| compound | symmetry | functional | result |
|---|---|---|---|
| L12-ordered CuAu<sub>3</sub> | - | DFT (r2SCAN) | interband part of Im ε(ω) at a photon energy of 0.5 eV 117; interband part of Im ε(ω) at a photon energy of 0.75 eV 26; interband part of Im ε(ω) at a photon energy of 1 eV 9.7; interband part of Im ε(ω) at a photon energy of 1.25 eV 4.3; interband part of Im ε(ω) at a photon energy of 1.5 eV 2.1; interband part of Im ε(ω) at a photon energy of 2 eV 5.0 |
| Ni<sub>7</sub>Ir | Fm-3m | DFT (r2SCAN) | closest Ni–Ir contact distance 2.51 angstrom; NN Ni–Ni separation 2.51 angstrom |
| BeMnGa4Se8 | P-4 | r2SCAN shifted to the HSE06 gap | theoretical optical absorption onset relative to E<sub>g</sub> 0.04 eV; direct absorption edge (α = 10 μm⁻¹) 3.26 eV; direct-transition absorption coefficient α(589 nm) 0.00 per μm; η<sub>max</sub> of an ideal 0.5 μm thick solar cell (direct transitions only) 8.1 % |
| VFe2Ir | P4/mmm | DFT (r2SCAN) | D(E<sub>F</sub>) with spin-orbit interaction 0.68 per eV per atom; spin-orbit-corrected cohesive energy E<sub>coh</sub> 5.29 eV atom⁻¹ |
| Mg<sub>4</sub>Pd<sub>5</sub>Bi | P4/mmm | DFT (r2SCAN) | 450 nm reflectance 55 %; 550 nm reflectance 62 %; 633 nm reflectance 68 %; 650 nm reflectance 69 % |
| HfNbCN | R3m | DFT (r2SCAN) | real permittivity ε′ at 633 nm -11; optical dielectric constant (imaginary part, 633 nm) 13 |
| Sc<sub>5</sub>Rh<sub>6</sub>Al | Immm | DFT (r2SCAN) | real permittivity ε′ at 633 nm -4.9; optical dielectric constant (imaginary part, 633 nm) 12 |
| Sr<sub>5</sub>Ge<sub>2</sub>P<sub>6</sub> | Pbam | r2SCAN+rVV10 | mean atomic volume 25.3 Å³ per atom |
| Ba<sub>2</sub>In<sub>2</sub>Sn<sub>3</sub> | C2/m | DFT (r2SCAN) | real permittivity ε′ at 633 nm -1.9; optical dielectric constant (imaginary part, 633 nm) 21 |
| YZr<sub>2</sub>Sn | Cmcm | DFT (r2SCAN) | D(E<sub>F</sub>) with spin-orbit interaction 0.48 per eV per atom |
| Ba<sub>2</sub>Ag<sub>5</sub>CmS<sub>6</sub> | C2/m | hybrid DFT (HSE06) | theoretical minimum direct band gap 2.42 eV; theoretical electronic band gap E<sub>g</sub> with SOC included 2.25 eV |
| Sr<sub>3</sub>Tc<sub>2</sub>O<sub>7</sub> | I4/mmm | r2SCAN shifted to the HSE06 gap | refractive index perpendicular to the c axis at 589 nm 2.56; n (E ∥ c, λ = 589 nm) 2.37 |
| FeSnF4 | P-1 | r2SCAN+U | density of states effective mass for electrons 0.65 mₑ; N<sub>C</sub> (300 K) 1.3e+19 cm^-3; ΔE to next CB (same spin) 0.50 eV; valence-band hole effective mass 45 mₑ; hole DOS effective mass 21 mₑ; N<sub>v</sub> at 300 K 2.3e+21 cm^-3 |
| Y3Ni2Ge4 | C2/m | DFT (r2SCAN) | shear modulus of elasticity 56.4 GPa; Young modulus 142 GPa; ν 0.26; density 6.42 g/cm^3; bulk modulus of elasticity 95.7 GPa; universal anisotropy factor A<sub>U</sub> 0.21 |
| Pt<sub>11</sub>Al<sub>5</sub> | P2/m | DFT (r2SCAN) | bulk modulus B 232 GPa |
| MnRh2 | Pnma | DFT (r2SCAN) | electric field gradient (EFG) V<sub>zz</sub> at manganese nuclei 0.69 ×10²¹ V/m²; electric field gradient asymmetry η at the manganese nucleus 0.94; magnitude of e²qQ/h at the Mn site 5.47 MHz; max. NQR freq. (Mn) 1.46 MHz |